Computed values

Rb2SiF2Cl4 (C2/m, monoclinic) by r2SCAN+SOC → E_form -2.32 eV/atom
ZrCoBi (F-43m) by PET-OMat-S (machine-learned potential) → E_form -0.42 eV/atom
SnTi2Mg (P4/mmm, tetragonal) by HSE06 hybrid DFT (remark: doubtful: it includes the strain energy of another functional's geometry) → E_form -0.19 eV/atom
AlZnMoTi (Pmmm, orthorhombic) by SevenNet-0 (machine-learned potential) → E_form -0.34 eV/atom
Au2AlAsS4 (P1) by DFT-LDA (remark: doubtful: it includes the strain energy of another functional's geometry) → E_form -0.29 eV/atom
TiTa2Si3C6 (P3m1, trigonal) by r2SCAN-L → E_form -0.10 eV/atom
TaTi6SiC4 (P-6m2, hexagonal) by vdW-DF2 → E_form -0.71 eV/atom
Cd4TeSe3 (Pm-3m, cubic) by SCAN (remark: doubtful: it includes the strain energy of another functional's geometry) → E_form -0.49 eV/atom
Cu2SiSe3 (Imm2) by PET-OMAD-S (machine-learned potential) → E_form -0.28 eV/atom
Ge2Si3 (R-3m, rhombohedral) by r2SCAN+rVV10 → E_form 0.01 eV/atom
MoW2TaAs4 (Amm2, orthorhombic) by OFR2 → E_form -0.17 eV/atom
Ga2ZnS2Te2 (C2, monoclinic) by HSE06 hybrid DFT → E_form -0.64 eV/atom
AlFBrI (R3m, rhombohedral) by r2SCAN+D3(BJ) → E_form -1.41 eV/atom
Nb4Ta4VHf (P-1, triclinic) by HSE06 hybrid DFT → E_form 0.06 eV/atom
Ni2RhMgC (P4/mmm, tetragonal) by AM05 → E_form -0.21 eV/atom
Cu2TeI6 (R-3, rhombohedral) by BEEF-vdW → E_form -0.35 eV/atom
Ga2ZnPdCa (I-4m2, tetragonal) by r2SCAN meta-GGA → E_form -0.56 eV/atom
ZnCdTl2F6 (P4/mmm, tetragonal) by optB88-vdW → E_form -2.41 eV/atom
Y2Ni6B (Fm-3m) by vdW-DF2 → E_form -0.45 eV/atom
Al2GaP3 (Immm, orthorhombic) by PET-OMAD-S (machine-learned potential) → E_form -0.26 eV/atom
SrSe2 (I4/mmm, tetragonal) by SCAN+rVV10 → E_form -1.49 eV/atom
famatinite (Cu3SbS4) by PET-OMAD-S (machine-learned potential) → E_form -0.26 eV/atom [observed: formation enthalpy = -200 kJ/mol, or -0.259 eV/atom (298 K, EMF)]
BiGa2SbSe4Te2 (Cm, monoclinic) by r2SCAN meta-GGA (remark: doubtful: it includes the strain energy of another functional's geometry) → E_form -0.34 eV/atom
Cd3MgS4 (P3m1, trigonal) by vdW-DF-cx → E_form -0.98 eV/atom